Calculated properties

amorphous indium gallium zinc oxide with an atomic ratio of In:Ga:Zn = 1:4:1, Ga atom (bonded to 5 O; 3.38 Å from the defect) at an O vacancy holding two H (charge +2; as one H on metal and a hydroxyl; the missing O was bonded to 1 In, 1 Ga and 2 Zn; nearest metals Zn at 1.9 Å, Zn at 2.0 Å, Ga at 2.2 Å, In at 2.4 Å and Ga at 3.5 Å)
functional: DFT (r2SCAN)
remark: not checked against measurements; a learned potential made the glass; the structure isn't a minimum in HSE06; without the cell's charged background, about 0.2 eV higher per unit of positive charge; with the core hole its sign may differ
Ga 1s binding energy shift in the initial-state approximation, relative to the Ga mean in the pristine film: 0.22 eV
initial-state ΔBE(Ga 1s) vs. the same atom without the defect: 0.10 eV

amorphous In-Ga-Zn oxide (In:Ga:Zn = 1:2:1), Ga atom (neighbours O at 1.93, 1.94, 1.95 and 2.14 Å; H at 1.59 Å; nearest metal Zn at 2.88 Å; 1.59 Å from the defect) at an O vacancy holding one H (charge -1; as H on metal; the missing O was bonded to 1 In, 1 Ga and 1 Zn; nearest metals In at 1.6 Å, Zn at 1.9 Å, Ga at 2.1 Å, Ga at 3.1 Å and Ga at 3.3 Å)
functional: DFT (r2SCAN)
remark: not checked against measurements; a learned potential made the glass; it may ionize in a larger cell; metals trap two of the electrons, and in HSE06 such forms are almost never as stable as charge +1; includes a lasting rearrangement of the glass; without the cell's charged background, about 0.2 eV higher per unit of positive charge; with the core hole its sign may differ
Ga 1s binding energy shift in the initial-state approximation, relative to the Ga mean in the pristine film: 0.46 eV
initial-state ΔBE(Ga 1s) vs. the same atom without the defect: 0.19 eV

a-GaZnO (Ga:Zn = 2:1), Ga atom (neighbours O at 1.83, 1.85, 1.88 and 1.91 Å; nearest metal Ga at 2.90 Å; 1.93 Å from the defect) at an O vacancy (charge +2; the missing O was bonded to 2 Ga and 1 Zn; nearest metals Zn at 1.9 Å, Ga at 1.9 Å, Ga at 3.0 Å, Zn at 3.3 Å and Ga at 3.5 Å)
functional: DFT (r2SCAN)
remark: not checked against measurements; a learned potential made the glass; without the cell's charged background, about 0.2 eV higher per unit of positive charge; with the core hole its sign may differ
Ga 1s binding energy shift in the initial-state approximation, relative to the Ga mean in the pristine film: 0.92 eV
initial-state ΔBE(Ga 1s) vs. the same atom without the defect: 1.03 eV

a-InGaO (In:Ga = 1:5), Ga atom (bonded to 5 O; 3.77 Å from the defect) at interstitial H (charge +1; as a hydroxyl; nearest metals Ga at 2.3 Å, Ga at 2.6 Å, Ga at 2.8 Å, Ga at 2.8 Å and Ga at 2.8 Å)
functional: DFT (r2SCAN)
remark: not checked against measurements; a learned potential made the glass; without the cell's charged background, about 0.2 eV higher per unit of positive charge; with the core hole its sign may differ
Ga 1s binding energy shift in the initial-state approximation, relative to the Ga mean in the pristine film: 0.04 eV
initial-state ΔBE(Ga 1s) vs. the same atom without the defect: 0.05 eV